Simulation summary

1. Cr4MoWS4Se8 [Cm, no. 8]: rVV10 (remark: doubtful: the cells may be in different spin or electronic states, so their differences needn't come from the stated change) energy of mixing from Cr2MoS2Se4 and Cr2WS2Se4 in the P3m1 structure -2.325 meV/atom